DFT results

r2SCAN run on Fe2Co3Al [Cmmm, no. 65] finished: lowest antisite pair formation energy = -0.14 eV
G0W0@r2SCAN run on olivine Mg2SiO4 finished: calculated minimum direct gap minus fundamental gap from G0W0, excluding exciton binding = 0.00 eV